BaAu9In2 (space group R-3m) by r²SCAN -> volume 21.2 Å³ per atom
Rh5In2As (space group Pbam) by r²SCAN -> absorption of a small sphere in water (400 to 700 nm) 16 μm²/μm³, absorption of a small sphere in water (700 to 1350 nm) 3.6 μm²/μm³
Tl2CeS2Br2 (space group I4/mmm) by r²SCAN+rVV10 shifted to the HSE06 gap -> refractive index at 589 nm (across c) 2.71, refractive index at 589 nm (along c) 2.65
Cs2HgSiTe4 (space group I-42m) by r²SCAN with spin–orbit coupling -> r2SCAN gap with the coupling 0.96 eV